Calculated properties

Compound; System; Theory; Q_La (Bader, single atom at r = 4.2 Å from the defect centre) [e]; Q_O (Bader, single atom at r = 4.2 Å from the defect centre) [e]; Q_La (Bader, single atom at r = 4.3 Å from the defect centre) [e]; Q_O (Bader, single atom at r = 4.3 Å from the defect centre) [e]; Q_La (Bader, single atom at r = 4.9 Å from the defect centre) [e]
A-type La₂O₃; substitutional zirconium on the lanthanum site neighboring an oxygen-site vacancy, charge +1, on the O site with 6 La at 2.73 Å; DFT (r2SCAN); 2.10; -1.37; 1.97; -1.38; 2.09